First-principles data

1. C_i near the interface of nitrided SiO2 with polar-face 4H-SiC, 2.2 Å into the amorphous SiO2 from interface 2, the C face, (000-1), of 4H-SiC against nitrided SiO2, bonded to 1 O + 1 Si at charge +2, bonded to 1 O + 2 Si at charge -2: TASK (remark: one site in one model; includes a wider rearrangement of the stack; its rebonding leaves an atom further out short of a bond; the defect moves or rebonds away from this site; not converged with the cell's size; the same calculation in HSE06 missed its lab check) effective correlation energy U_eff at charge state 0 2.69 eV, effective correlation energy U_eff at charge state -1 -0.11 eV
2. an O vacancy near the interface of SiO2 on Si3N4 (model 2), 0.6 Å into the amorphous SiO2 from interface 1, at a site bonded to 2 Si: HISS (remark: one site in one model; the same calculation in HSE06 missed its lab check) effective correlation energy U_eff at charge state +1 -0.06 eV, effective correlation energy U_eff at charge state 0 2.84 eV, effective correlation energy U_eff at charge state -1 1.40 eV
3. Mg on Ga's site near the interface of amorphous Al2O3 on amorphous InGaZnO4, 0.2 Å into the amorphous InGaZnO4 from interface 2, at a site bonded to 5 O: HSE06 hybrid DFT (remark: one site in one model; involves a charge at which the stack's own anions bond to each other; this method missed its lab check) effective correlation energy U_eff at charge state 0 -0.27 eV
4. a Si vacancy near the interface of SiO2 on Si0.5Ge0.5(001) strained to Si, 0.6 Å into the amorphous SiO2 from interface 1, at a site bonded to 1 Ge + 2 O + 1 Si: TASK (remark: one site in one model; its rebonding leaves an atom further out short of a bond; not converged with the cell's size; the same calculation in HSE06 missed its lab check) effective correlation energy U_eff at charge state -1 0.76 eV
5. oxygen vacancy near the GeO2/Ge(001) interface, d = 0.4 Å from interface 1 into a-GeO2, local coordination 2 × Ge: r2SCAN meta-GGA (remark: one site in one model; the same calculation in HSE06 missed its lab check) effective correlation energy U_eff at charge state 0 1.26 eV, effective correlation energy U_eff at charge state -1 -0.28 eV
6. oxygen vacancy near the interface of (0001)-oriented GaN with HfO2, 3.7 Å deep in a-HfO2 on Ga-face GaN (0001), interface 1, 3 Hf neighbours: HISS (remark: one site in one model; includes a wider rearrangement of the stack; not converged with the cell's size; a lower structure may be missing; the same calculation in HSE06 missed its lab check) effective correlation energy U_eff at charge state +1 0.60 eV
7. one N atom replacing one O atom in a-InGaZnO4, at an O site that in the defect-free host had Ga at 1.92 Å, Zn at 2.00 Å, Ga at 2.11 Å and In at 2.25 Å: r2SCAN meta-GGA (remark: a learned potential made the glass; not checked against measurements, and a related check on crystals missed; a single hole may be bound too weakly; one site in one model; includes a lasting rearrangement of the glass) effective two-electron correlation energy (U_eff) -0.19 eV
8. interstitial Zn near the amorphous-SiO2-on-amorphous-InGaZnO4 interface (model 2), amorphous SiO2 layer, 0.7 Å away from interface 1, bonded to 4 oxygen atom(s) when the charge is +2 and 4 when it is 0: HSE06 hybrid DFT (remark: one site in one model; includes a wider rearrangement of the stack; this method missed its lab check) effective correlation energy U_eff at charge state +1 -1.26 eV
9. hydrogen interstitial close to the amorphous HfO2/amorphous In2O3 interface, host a-In2O3, depth from interface 1: 0.6 Å, bonded neighbors: 1 O at q = +1, 2 Hf and 1 In at q = -1: HISS (remark: one site in one model; its depth differs with its charge; the same calculation in HSE06 missed its lab check) effective correlation energy U_eff at charge state 0 -4.84 eV
10. O vacancy near the interface of SiO2 on polar Al0.25Ga0.75N surfaces, 1.4 Å deep in a-SiO2 beyond interface no. 1 (metal-polar Al0.25Ga0.75N(0001)), 1 Ga and 2 Si around the site: HSE06 hybrid DFT (remark: one site in one model; includes a wider rearrangement of the stack; the carrier is trapped on other atoms nearby; not converged with the cell's size; this method missed its lab check) effective correlation energy U_eff at charge state +1 -0.03 eV, effective correlation energy U_eff at charge state 0 0.96 eV
11. Ga on As's site near the interface of Al2O3 on In0.5Ga0.5As(110), 5.1 Å into the In0.5Ga0.5As from interface 1, the upper (110) face of In0.5Ga0.5As against Al2O3, at a site bonded to 2 Ga + 2 In: TASK (remark: one site in one model; the same calculation in HSE06 missed its lab check) effective correlation energy U_eff at charge state +1 0.27 eV, effective correlation energy U_eff at charge state 0 0.42 eV, effective correlation energy U_eff at charge state -1 0.42 eV
12. an O vacancy near the interface of Al2O3 on Si(001), 1.0 Å into the amorphous Al2O3 from interface 2, the lower (001) face of Si against Al2O3, at a site bonded to 2 Al + 1 Si: HSE06 hybrid DFT (remark: one site in one model; a nearby site is lower; a lower state of another sort isn't counted; a lower structure may be missing; this method missed its lab check) effective correlation energy U_eff at charge state +1 -0.73 eV